Simulation summary

| formula | space group | method | remark | result |
|---|---|---|---|---|
| Ga2Ni4Co2C | P4/mmm | hybrid DFT (HSE06) | - | theoretical E_gap 0.00 eV |
| barium fluorosilicate | R-3m | DFT (r2SCAN) | - | hole effective mass in the ab plane 5.4 m0; mh* along c 3.3 m0 |
| MnCrWNb | F-43m | DFT (r2SCAN) | - | n(Nb 4d) per atom summed over filled states 4.3; barycentre of the filled part of the Nb 4d band referenced to the Fermi energy -2.98 eV; n(W 5d) per atom summed over filled states 4.9; barycentre of the filled part of the W 5d band referenced to the Fermi energy -3.07 eV; n(Cr 3d) per atom summed over filled states 5.2; barycentre of the filled part of the Cr 3d band referenced to the Fermi energy -2.04 eV |
| Mg2Zr2Rh3 | R-3m | DFT (r2SCAN) | - | n(Zr 4d) per atom summed over filled states 3.0; barycentre of the filled part of the Zr 4d band referenced to the Fermi energy -2.66 eV; n(Rh 4d) per atom summed over filled states 8.5; barycentre of the filled part of the Rh 4d band referenced to the Fermi energy -2.72 eV |
| Ca17Sr2 | R-3m | DFT (r2SCAN) | - | cell volume per atom 47.4 Å³ per atom |
| GaZrMg14 | Amm2 | DFT (r2SCAN) | - | Vzz(Zr) 2.10 ×10²¹ V/m²; EFG asymmetry (Zr) 0.22; modulus of the zirconium nuclear quadrupole coupling e²Qq/h 8.93 MHz; highest NQR transition frequency for Zr 2.65 MHz; Vzz(Ga) -8.62 ×10²¹ V/m²; EFG asymmetry (Ga) 0.11 |
| VNbMnO6 | Cm | r2SCAN+U | - | electron effective mass me* along the b direction 1.5 m0; electron effective mass along a 12 m0 |
| Al2Zn2Ba | I4/mmm | DFT (r2SCAN) | - | unscreened Drude plasma energy 5.37 eV; lowest bare plasma energy over all polarisations 4.47 eV; energy of the lowest-lying plasmon 11.24 eV; Q_LSP (−ε′/ε″) at 633 nm 0.05; total solar absorptance of an opaque surface 40 %; daylight transmission at 10 nm thickness 21 % |
| Cu3Ni | Cmmm | DFT (r2SCAN) | - | R at λ = 450 nm 61 %; R at λ = 550 nm 65 %; R at λ = 633 nm 69 %; R at λ = 650 nm 69 % |
| RhRuZrMg | P4mm | DFT (r2SCAN) | - | n(Zr 4d) per atom summed over filled states 2.9; barycentre of the filled part of the Zr 4d band referenced to the Fermi energy -2.56 eV; n(Ru 4d) per atom summed over filled states 7.6; barycentre of the filled part of the Ru 4d band referenced to the Fermi energy -1.80 eV; n(Rh 4d) per atom summed over filled states 8.6; barycentre of the filled part of the Rh 4d band referenced to the Fermi energy -2.39 eV |
| Pb2PtNa | Cmcm | DFT (r2SCAN) | - | orbital-resolved DOS at EF for Pt 5d (eV⁻¹ per Pt atom) 0.26; orbital-resolved DOS at EF for Pb 6s (eV⁻¹ per Pb atom) 0.070; orbital-resolved DOS at EF for Pb 6p (eV⁻¹ per Pb atom) 0.41 |
| ordered Hf0.5Zr0.5Co | P4/mmm | DFT (r2SCAN) | - | shortest Hf–Co distance 2.74 Å; shortest Zr–Co distance 2.78 Å |
| CoBiAgF6 | P-31c | r2SCAN+U | - | Weiss temperature θW -1.6 K |
| VFr2Cl5 | P4/mmm | r2SCAN+U+rVV10 | - | energy separation to the next valence band of the same spin 0.00 eV |
| Pr3NbO4Cl6 | P63/m | hybrid DFT (HSE06) | 4f levels left out | theoretical direct band gap 4.50 eV |
| NiCo3 | P63/mmc | DFT (r2SCAN) | - | color coordinate L* 87; CIE a* -1; CIELAB b* (+ yellow, − blue) 2; chroma C* 2 |